We ran HISS on V_O in a-InGaZnO$_4$ (cooling rate 3 K/ps) (simulation cell of 168 atoms, sample ID 4, Fermi level at the conduction band bottom, energies vs. ½O$_2$) (remark: a learned potential made the glass; not checked against measurements) and found that its E$_{form}$,min + E$_{mig}$ (long-range), charge +2 is 5.01 eV.